We ran r2SCAN+rVV10 on an I atom (bonded to 2 Hf of the surface) of reacted TiI4 (split into I3Ti (on Hf and O) and I (on Hf)) on pristine (-111) facet of m-HfO₂ (coverage 0.76 per nm²) (remark: other products may be lower) and found that its shortest adsorbate–surface I–Hf distance is 2.94 Å, its longest adsorbate–surface I–Hf bond is 3.35 Å and its z coordinate relative to the highest non-hydrogen atom of the slab without adsorbate is 1.4 Å.